Within DFT (PBE), AlBa₂O₆Ta [Fm3̄m] is found to have a hole conductivity effective mass (directional harmonic mean) of 1.145 m₀.

B₂NP [Cm] (under biaxial strain of +1.5% in the (001) plane, other dimensions fixed) was studied in DFT (PBEsol), where its hole conductivity effective mass (directional harmonic mean) equals 0.397 m₀, its strain energy per atom equals 6.397 meV per atom and its ⟨σ∥⟩ (tension positive) equals 7.986 GPa.

Within DFT (PBEsol), BrClO₆Rb₂ [Cm] is found to have a hole conductivity effective mass (directional harmonic mean) of 2.323 m₀.

GaS [P6₃mc] (under +3.38% shear between [11̄00] and [112̄0]) was studied in DFT-LDA, where its hole conductivity effective mass (directional harmonic mean) equals 0.346 m₀.

MgO₆WZn₂ [I4/m] was studied in LDA+U (remark: doubtful), where its hole conductivity effective mass (directional harmonic mean) equals 6.664 m₀.

ordered Ge₁.₅Si₁.₅N₄ [R3] was studied in DFT (PBEsol) (remark: doubtful), where its hole conductivity effective mass (directional harmonic mean) equals 1.488 m₀.

Within DFT (PBE), HfZrO4 [P-4m2] (remark: doubtful) is found to have a hole conductivity effective mass (directional harmonic mean) of 1.504 m₀.

Al₄CdO₈Zn [F4̄3m] was studied in DFT (PBE) (remark: doubtful), where its hole conductivity effective mass (directional harmonic mean) equals 0.899 m₀.

Cu₂S [Pn3̄m] was studied in r2SCAN+D3(BJ), where its hole conductivity effective mass (directional harmonic mean) equals 0.554 m₀. When Cu2S (α, orthorhombic) is measured, the hole mass is 1.8 m_e.

Within r2SCAN meta-GGA, MoSSe [P6̄m2] is found to have a hole conductivity effective mass (directional harmonic mean) of 0.753 m₀.

ordered Ge₂.₅Sn₀.₅N₄ [Pm] was studied in DFT (PBE) (remark: doubtful), where its hole conductivity effective mass (directional harmonic mean) equals 2.295 m₀.

Within DFT (PBEsol), SiO2 [P6222] (-1.2% uniaxial strain along [1-100]) (remark: doubtful) is found to have a hole conductivity effective mass (directional harmonic mean) of 2.734 m₀.